DFT-PBEsol run on orthorhombic Sc2FeRuIn2 (Amm2) finished: bulk modulus = 119 GPa
GFN1-xTB (tight binding) run on tetragonal Ti3NbN4 (I4/mmm) finished: bulk modulus = 247 GPa